DFT results

Crystal	Case	Theory	Remark	Substitution energy [eV]
kesterite-type copper zinc silicon selenide	point defect Ga_Zn, 1 in 4	AM05	doubtful: it includes the strain energy of another functional's geometry	1.20